First-principles data

Crystal  Space group  System  Functional  Remark  Result
rock-salt rhodium mononitride  -  -  r2SCAN  -  volume 10.0 A^3/atom
In1 Si1 Te3  P3̄1m  -  the study of doping limits (r2SCAN+rVV10, against HSE06's band edges)  -  n-type doping limit below the conduction band minimum -0.42 eV; p-type pinning energy relative to the VBM -0.06 eV
Al1 Se3 Y1  P2₁/c  -  r2SCAN+rVV10  -  elastic shear modulus 22 GPa; modulus of elasticity in tension 56 GPa
ZrCuSiAs-type LaZnAsO  -  (1 0 2) surface  r2SCAN+rVV10  -  VBM depth below vacuum 3.79 eV
Gd3 Zn11  Immm  (0 1 2) surface  r2SCAN  -  γ_surf 1.22 J/m2
1T-tantalum(IV) telluride  P3̄m1  (0001) surface  r2SCAN+D4  -  γ_surf 0.15 J/m2
In4BiTe2  I41/amd  -  r2SCAN+rVV10  -  elongation of the equilibrium morphology 1; degree of flatness of the equilibrium particle shape 1.048; area-weighted mean surface energy from the Wulff construction 0.36 J/m2; energy of formation for a particle 5 nanometres in size -0.050 eV per atom; sphericity of the Wulff shape 0.98
As1 Nb5 Si2  I4/mcm  -  r2SCAN  -  volume 16.2 A^3/atom
Hf4 N4 Zr1  I4/m  -  r2SCAN+rVV10  -  volume 12.9 A^3/atom
KAg2Te2  I4/mmm  (102) surface  r2SCAN+rVV10  -  work function 4.44 eV
TbCoO3  Pnma  -  HSE06  4f levels left out  theoretical Eg (direct) 3.17 eV
spinel CdIn2O4  Fd-3m  -  G0W0 with spin-orbit coupling  -  theoretical band-gap energy 2.83 eV